Calculated properties

PBEsol predicts that the (11-20) rhombohedral Pb5S3Se2 surface (space group R-3m, #166) (thickness t = 6.3 Å) has a surface energy of 0.61 J/m2.
PBE predicts that β-tin-type InSb has a lattice constant a of 5.923 Å, a lattice constant c of 3.231 Å, a density of 6.930 g/cm³, a mean distance to the nearest neighbour of 3.070 Å and a shortest distance between two atoms of 3.070 Å. Experimentally, InSb (cubic -43m, F-43m) has a density of 5770 kg/m³.
PBE+D3(BJ) predicts that a two-dimensional (2D) nanosheet of monoclinic TaReS4 (space group Pm, #6) (2-layer stack) has a mean distance to the nearest neighbour of 2.402 Å, a height between the outermost atoms of 9.259 Å and a mean spacing of the layers of 6.060 Å.
PBE predicts that the (110) surface of LiCrRu2 (space group Fm-3m) (4.1 Å film) (remark: doubtful) has a density of states within about 0.2 eV of the Fermi level of 1.196 states/eV per atom.
HSE06@PBE predicts that the (010) surface of MgCd2HgSe4 (space group Cm) (4.3 Å film) has an electron affinity of 3.63 eV.
PBE predicts that the (010) facet of cotunnite (PbCl2) (space group Pnma, #62) (thickness t = 4.5 Å) (remark: doubtful: it includes the strain energy of another functional's geometry) has a surface energy of 0.00 J/m2.
PBE+D3(BJ) predicts that trigonal Sn2Ge2S7Se (space group P3m1, #156) has a density of 4.477 g/cm³, a mean distance to the nearest neighbour of 2.517 Å, a lattice constant a of 3.560 Å, a lattice constant c of 23.18 Å, a mean distance from Sn to its 6 nearest neighbours of 2.580 Å and a mean distance from Ge to its 6 nearest neighbours of 2.463 Å.
LDA predicts that tetragonal CuRu (space group P4/mmm, #123) has a density of states within about 0.4 eV of the Fermi level of 1.253 states/eV per atom.
PBEsol predicts that a neutral missing Nb atom in monoclinic Y2TaNbO8 (space group C2, #5) (supercell of 48 atoms) has a net spin moment of the cell of 5 μB and a largest spin moment on one atom of 1.082 μB.
SevenNet-0 (machine-learned potential) gives the (11-20) surface of wurtzite BeTe (space group P63mc) (4.0 Å film) a surface energy of 0.36 J/m2.
PBE gives Te-site I (next to 3 W) in hexagonal NbWTe4 (space group P-6m2, #187) (1-in-16 replacement) (remark: doubtful: the average over energy may be far from the value at the Fermi level itself, and can even change the other way) a density of states within about 0.4 eV of the Fermi level of 0.459 states/eV per atom.
LDA predicts that the (001) surface of HfNbO4 (space group P21/c) (5.3 Å film) has a work function of 4.70 eV.